{"compound": "Ca2CoGa4Ge2", "space_group": "I4/mmm", "method": "r2SCAN", "cell volume per atom [Å³ per atom]": 18.9}
{"compound": "stannite Cu2CdSiTe4", "space_group": "I-42m", "method": "HSE06", "cell volume per atom [Å³ per atom]": 28.3}
{"compound": "UHfC2", "space_group": "I41/amd", "method": "r2SCAN", "cell volume per atom [Å³ per atom]": 14.0}
{"compound": "Ba2PdGe3", "space_group": "P6/mmm", "method": "r2SCAN", "cell volume per atom [Å³ per atom]": 27.2}